Relaxed structures from a DFT study of CH3CH2I adsorbed on Ru(0001) precovered with 9.8 CO per nm²

They can include metastable forms and reference structures, such as a clean host or a free molecule. Learned potentials proposed many of the starting structures, and made any amorphous part.

A slab (C12H5IO10Ru64), relaxed in rev-vdW-DF2 with the first 32 atoms held:
92
Lattice="10.8425 0 0 -5.4212 9.3898 0 0 0 25" pbc="T T F"
Ru 0 1.565 6
Ru 2.711 1.565 6
Ru 5.421 1.565 6
Ru 8.132 1.565 6
Ru -1.355 3.912 6
Ru 1.355 3.912 6
Ru 4.066 3.912 6
Ru 6.777 3.912 6
Ru -2.711 6.26 6
Ru 0 6.26 6
Ru 2.711 6.26 6
Ru 5.421 6.26 6
Ru -4.066 8.607 6
Ru -1.355 8.607 6
Ru 1.355 8.607 6
Ru 4.066 8.607 6
Ru 1.355 0.783 8.138
Ru 4.066 0.783 8.138
Ru 6.777 0.783 8.138
Ru 9.487 0.783 8.138
Ru 0 3.13 8.138
Ru 2.711 3.13 8.138
Ru 5.421 3.13 8.138
Ru 8.132 3.13 8.138
Ru -1.355 5.477 8.138
Ru 1.355 5.477 8.138
Ru 4.066 5.477 8.138
Ru 6.777 5.477 8.138
Ru -2.711 7.825 8.138
Ru 0 7.825 8.138
Ru 2.711 7.825 8.138
Ru 5.421 7.825 8.138
Ru 0.014 1.549 10.241
Ru 2.706 1.556 10.231
Ru 5.421 1.552 10.249
Ru 8.138 1.565 10.224
Ru 5.431 6.256 10.221
Ru -4.067 8.619 10.241
Ru -1.363 3.914 10.256
Ru 1.374 3.915 10.251
Ru 4.059 3.908 10.25
Ru 6.791 3.916 10.261
Ru -2.708 6.244 10.257
Ru 2.722 6.243 10.267
Ru 0.004 6.255 10.252
Ru -1.34 8.615 10.251
Ru 1.353 8.617 10.269
Ru 4.064 8.6 10.265
Ru 2.703 7.816 12.288
Ru 1.34 0.772 12.386
Ru 4.085 0.771 12.428
Ru 6.754 0.766 12.437
Ru 9.505 0.765 12.428
Ru 0.004 3.129 12.361
Ru 5.449 3.142 12.367
Ru 8.137 3.147 12.395
Ru 2.712 3.151 12.424
Ru -1.393 5.449 12.353
Ru 1.354 5.492 12.368
Ru 4.046 5.464 12.436
Ru 6.794 5.469 12.403
Ru -2.705 7.826 12.364
Ru 0.01 7.809 12.358
Ru 5.418 7.846 12.431
C 8.154 1.391 13.886
C 2.752 1.576 13.863
C -2.645 4.774 13.896
C 5.295 6.349 13.89
C 5.401 0.418 13.975
C 3.046 4.459 13.972
C 5.183 9.24 13.967
C 0.02 3.072 14.268
C 5.606 3.237 14.278
C -2.75 7.879 14.271
I 0.469 6.53 14.737
O 2.645 1.527 15.042
H 2.369 8.434 15.014
O 8.152 1.521 15.066
O -2.602 4.771 15.08
O 5.384 6.299 15.072
O 5.255 9.29 15.143
O 5.392 0.33 15.153
O 2.976 4.489 15.151
O 0.024 3.043 15.419
O 5.693 3.29 15.421
O -2.773 7.902 15.421
H 3.038 6.814 15.527
C 2.25 7.56 15.666
C 1.957 7.9 17.099
H 1.113 8.593 17.202
H 2.856 8.407 17.493
H 1.786 7.003 17.709

A slab (C12H5IO10Ru64), relaxed in rev-vdW-DF2 with the first 32 atoms held:
92
Lattice="10.8425 0 0 -5.4212 9.3898 0 0 0 25" pbc="T T F"
Ru 0 1.565 6
Ru 2.711 1.565 6
Ru 5.421 1.565 6
Ru 8.132 1.565 6
Ru -1.355 3.912 6
Ru 1.355 3.912 6
Ru 4.066 3.912 6
Ru 6.777 3.912 6
Ru -2.711 6.26 6
Ru 0 6.26 6
Ru 2.711 6.26 6
Ru 5.421 6.26 6
Ru -4.066 8.607 6
Ru -1.355 8.607 6
Ru 1.355 8.607 6
Ru 4.066 8.607 6
Ru 1.355 0.783 8.138
Ru 4.066 0.783 8.138
Ru 6.777 0.783 8.138
Ru 9.487 0.783 8.138
Ru 0 3.13 8.138
Ru 2.711 3.13 8.138
Ru 5.421 3.13 8.138
Ru 8.132 3.13 8.138
Ru -1.355 5.477 8.138
Ru 1.355 5.477 8.138
Ru 4.066 5.477 8.138
Ru 6.777 5.477 8.138
Ru -2.711 7.825 8.138
Ru 0 7.825 8.138
Ru 2.711 7.825 8.138
Ru 5.421 7.825 8.138
Ru 2.717 1.548 10.246
Ru 1.342 3.919 10.239
Ru 4.085 3.919 10.238
Ru 0.008 6.243 10.236
Ru 5.424 6.245 10.235
Ru -2.705 6.268 10.232
Ru -4.04 8.605 10.247
Ru -1.372 8.606 10.248
Ru 1.369 8.612 10.243
Ru 4.063 8.612 10.244
Ru 0.014 1.556 10.254
Ru 5.419 1.558 10.253
Ru 8.138 1.553 10.285
Ru -1.347 3.915 10.253
Ru 6.779 3.918 10.256
Ru 2.716 6.267 10.273
Ru 8.135 3.119 12.287
Ru 2.713 3.155 12.331
Ru 2.711 7.814 12.35
Ru 1.388 0.771 12.425
Ru 4.041 0.77 12.428
Ru 6.809 0.792 12.38
Ru 9.457 0.789 12.379
Ru 5.426 3.16 12.447
Ru -1.325 5.458 12.431
Ru 1.346 5.479 12.393
Ru 4.083 5.478 12.397
Ru 6.749 5.46 12.428
Ru -2.71 7.847 12.406
Ru 0.006 7.824 12.351
Ru 5.423 7.826 12.351
Ru -0.003 3.155 12.456
C 2.729 6.291 13.824
C 2.73 0.042 13.948
C 0.348 1.728 13.923
C 5.116 1.726 13.911
C -2.703 6.093 13.883
C -0.225 4.569 13.976
C 5.612 4.603 13.966
C 2.722 3.303 14.249
C -0.05 7.798 14.258
C 5.489 7.806 14.258
I 8.145 0.487 14.754
O 2.713 6.354 15.013
O 0.284 1.654 15.104
O 5.185 1.661 15.093
H 7.49 3.1 15.052
O 5.53 4.659 15.144
O -2.711 6.183 15.065
O -2.696 9.371 15.126
O -0.127 4.643 15.151
O 2.726 3.376 15.395
O -0.078 7.788 15.409
O 5.521 7.796 15.409
C 8.131 2.524 15.731
H 9.187 2.801 15.655
C 7.609 2.418 17.134
H 6.572 2.061 17.172
H 7.625 3.439 17.555
H 8.25 1.788 17.766

A slab (C12H5IO10Ru64), relaxed in rev-vdW-DF2 with the first 32 atoms held:
92
Lattice="10.8425 0 0 -5.4212 9.3898 0 0 0 25" pbc="T T F"
Ru 0 1.565 6
Ru 2.711 1.565 6
Ru 5.421 1.565 6
Ru 8.132 1.565 6
Ru -1.355 3.912 6
Ru 1.355 3.912 6
Ru 4.066 3.912 6
Ru 6.777 3.912 6
Ru -2.711 6.26 6
Ru 0 6.26 6
Ru 2.711 6.26 6
Ru 5.421 6.26 6
Ru -4.066 8.607 6
Ru -1.355 8.607 6
Ru 1.355 8.607 6
Ru 4.066 8.607 6
Ru 1.355 0.783 8.138
Ru 4.066 0.783 8.138
Ru 6.777 0.783 8.138
Ru 9.487 0.783 8.138
Ru 0 3.13 8.138
Ru 2.711 3.13 8.138
Ru 5.421 3.13 8.138
Ru 8.132 3.13 8.138
Ru -1.355 5.477 8.138
Ru 1.355 5.477 8.138
Ru 4.066 5.477 8.138
Ru 6.777 5.477 8.138
Ru -2.711 7.825 8.138
Ru 0 7.825 8.138
Ru 2.711 7.825 8.138
Ru 5.421 7.825 8.138
Ru 5.417 1.543 10.247
Ru 2.726 1.555 10.229
Ru 4.059 3.92 10.236
Ru 6.792 3.91 10.243
Ru -2.7 6.247 10.242
Ru 2.717 6.239 10.238
Ru -4.077 8.609 10.236
Ru -1.339 8.621 10.248
Ru 1.346 8.612 10.247
Ru 4.088 8.613 10.239
Ru 0.011 1.557 10.253
Ru 8.129 1.559 10.256
Ru -1.358 3.913 10.288
Ru 1.367 3.906 10.252
Ru 0.004 6.264 10.256
Ru 5.432 6.254 10.273
Ru -0.004 3.132 12.289
Ru 5.427 3.13 12.349
Ru 6.767 5.482 12.35
Ru 2.734 7.811 12.332
Ru 1.329 0.767 12.427
Ru 4.089 0.768 12.411
Ru 6.755 0.759 12.425
Ru 2.711 3.16 12.424
Ru 8.156 3.152 12.379
Ru -1.363 5.447 12.379
Ru 1.378 5.457 12.443
Ru 4.062 5.463 12.401
Ru -2.711 7.819 12.35
Ru 5.431 7.832 12.395
Ru 0.009 7.854 12.424
Ru 9.514 0.773 12.453
C 5.463 6.228 13.827
C 8.119 1.18 13.922
C 2.595 1.633 13.879
C 0.31 6.439 13.91
C 0.007 9.376 13.949
C 0.019 0.256 13.973
C 2.544 4.568 13.964
C 2.864 7.728 14.25
C 5.381 3.085 14.257
C -2.703 7.879 14.258
I -2.293 4.444 14.754
O 5.506 6.214 15.017
O 5.4 0.002 15.127
O 0.031 0.136 15.149
O 8.074 1.273 15.102
O 2.652 1.603 15.063
H 0.296 3.707 15.057
O 2.633 4.615 15.142
O 0.209 6.421 15.091
O 5.358 3.062 15.407
O 2.926 7.688 15.395
O -2.697 7.909 15.409
H -0.809 2.379 15.65
C -0.525 3.432 15.731
C -0.364 3.933 17.137
H -0.161 5.011 17.178
H 0.513 3.413 17.561
H -1.232 3.686 17.764

A slab (C12H5IO10Ru64), relaxed in rev-vdW-DF2 with the first 32 atoms held:
92
Lattice="10.8425 0 0 -5.4212 9.3898 0 0 0 25" pbc="T T F"
Ru 0 1.565 6
Ru 2.711 1.565 6
Ru 5.421 1.565 6
Ru 8.132 1.565 6
Ru -1.355 3.912 6
Ru 1.355 3.912 6
Ru 4.066 3.912 6
Ru 6.777 3.912 6
Ru -2.711 6.26 6
Ru 0 6.26 6
Ru 2.711 6.26 6
Ru 5.421 6.26 6
Ru -4.066 8.607 6
Ru -1.355 8.607 6
Ru 1.355 8.607 6
Ru 4.066 8.607 6
Ru 1.355 0.783 8.138
Ru 4.066 0.783 8.138
Ru 6.777 0.783 8.138
Ru 9.487 0.783 8.138
Ru 0 3.13 8.138
Ru 2.711 3.13 8.138
Ru 5.421 3.13 8.138
Ru 8.132 3.13 8.138
Ru -1.355 5.477 8.138
Ru 1.355 5.477 8.138
Ru 4.066 5.477 8.138
Ru 6.777 5.477 8.138
Ru -2.711 7.825 8.138
Ru 0 7.825 8.138
Ru 2.711 7.825 8.138
Ru 5.421 7.825 8.138
Ru 0.002 1.56 10.247
Ru 5.437 1.565 10.243
Ru -1.35 3.914 10.23
Ru 4.063 3.904 10.234
Ru 2.723 6.267 10.242
Ru -4.057 8.604 10.23
Ru 2.707 1.572 10.255
Ru 8.115 1.572 10.264
Ru 1.365 3.898 10.252
Ru 6.778 3.902 10.26
Ru -2.695 6.263 10.261
Ru -0.01 6.251 10.26
Ru 5.416 6.254 10.258
Ru -1.365 8.594 10.259
Ru 1.364 8.602 10.258
Ru 4.065 8.58 10.26
Ru 6.772 0.78 12.349
Ru -0.016 7.812 12.332
Ru 1.35 0.804 12.43
Ru 4.058 0.777 12.359
Ru 9.446 0.754 12.372
Ru 0.017 3.112 12.426
Ru 2.7 3.124 12.384
Ru 5.441 3.109 12.432
Ru 8.108 3.118 12.444
Ru -1.358 5.506 12.355
Ru 1.351 5.468 12.359
Ru 4.058 5.502 12.43
Ru 6.82 5.501 12.384
Ru -2.694 7.81 12.355
Ru 2.716 7.814 12.352
Ru 5.404 7.809 12.439
C -1.33 3.8 13.849
C 4.221 3.996 13.882
C -4.157 8.674 13.853
C 1.1 2.204 13.965
C 6.776 2.629 13.964
C 4.281 6.913 13.955
C 3.894 0.973 14.246
C 1.435 5.247 14.249
C 9.355 0.714 14.279
C 6.969 5.595 14.289
I 0.906 8.359 14.814
O -1.327 4.051 15.013
O -3.956 8.571 15.022
O 1.176 2.247 15.141
O 6.773 2.479 15.135
O 4.114 3.943 15.06
O 4.157 6.985 15.127
O 9.315 0.696 15.431
O 3.793 1.092 15.39
O 1.484 5.106 15.393
O 7.038 5.64 15.437
H -1.644 7.874 15.629
H -0.616 6.409 15.935
C -0.745 7.482 16.114
C -0.542 7.927 17.532
H -0.61 9.017 17.64
H 0.41 7.572 17.95
H -1.355 7.483 18.134

A slab (C12H5IO10Ru64), relaxed in rev-vdW-DF2 with the first 32 atoms held:
92
Lattice="10.8425 0 0 -5.4212 9.3898 0 0 0 25" pbc="T T F"
Ru 0 1.565 6
Ru 2.711 1.565 6
Ru 5.421 1.565 6
Ru 8.132 1.565 6
Ru -1.355 3.912 6
Ru 1.355 3.912 6
Ru 4.066 3.912 6
Ru 6.777 3.912 6
Ru -2.711 6.26 6
Ru 0 6.26 6
Ru 2.711 6.26 6
Ru 5.421 6.26 6
Ru -4.066 8.607 6
Ru -1.355 8.607 6
Ru 1.355 8.607 6
Ru 4.066 8.607 6
Ru 1.355 0.783 8.138
Ru 4.066 0.783 8.138
Ru 6.777 0.783 8.138
Ru 9.487 0.783 8.138
Ru 0 3.13 8.138
Ru 2.711 3.13 8.138
Ru 5.421 3.13 8.138
Ru 8.132 3.13 8.138
Ru -1.355 5.477 8.138
Ru 1.355 5.477 8.138
Ru 4.066 5.477 8.138
Ru 6.777 5.477 8.138
Ru -2.711 7.825 8.138
Ru 0 7.825 8.138
Ru 2.711 7.825 8.138
Ru 5.421 7.825 8.138
Ru 0.017 1.554 10.229
Ru 2.709 1.561 10.238
Ru 5.427 1.573 10.236
Ru 8.141 1.559 10.245
Ru -1.345 3.908 10.247
Ru 1.354 3.924 10.243
Ru 4.089 3.906 10.24
Ru 5.436 6.242 10.239
Ru -2.711 6.251 10.241
Ru -4.063 8.607 10.24
Ru 6.776 3.911 10.314
Ru 0.011 6.25 10.267
Ru 2.717 6.257 10.261
Ru -1.349 8.599 10.257
Ru 1.369 8.609 10.267
Ru 4.055 8.598 10.255
Ru 1.366 5.472 12.321
Ru 0.026 7.819 12.306
Ru 1.372 0.77 12.374
Ru 4.05 0.767 12.413
Ru 6.785 0.779 12.427
Ru 9.468 0.781 12.418
Ru -0.009 3.148 12.425
Ru 2.714 3.138 12.373
Ru 5.408 3.137 12.415
Ru 8.13 3.136 12.379
Ru 4.085 5.464 12.402
Ru 6.766 5.486 12.402
Ru -2.707 7.846 12.423
Ru 2.695 7.81 12.35
Ru 5.425 7.814 12.377
Ru -1.333 5.477 12.451
C 6.841 3.898 13.819
C 5.381 1.231 13.914
C 0.042 1.544 13.851
C -2.346 6.495 13.947
C -2.562 9.332 13.934
C 8.138 0.884 13.977
C -0.676 4.277 14.006
C 2.597 3.068 14.273
C 4.212 5.399 14.289
C 5.468 7.945 14.271
I 1.268 7.062 14.696
O 0.099 1.498 15.033
O 6.854 3.905 15.006
O 5.343 1.373 15.087
O -2.489 6.468 15.117
O -2.633 9.37 15.111
O 8.158 0.974 15.153
O -0.689 4.243 15.182
O 2.527 3.022 15.422
O 4.279 5.367 15.443
O 5.501 8.028 15.421
H 3.135 8.36 16.308
C 2.29 7.778 16.684
H 6.37 0.059 16.98
H 2.579 6.788 17.052
C 1.266 8.522 17.474
H 0.387 7.91 17.718
H 1.745 8.808 18.43
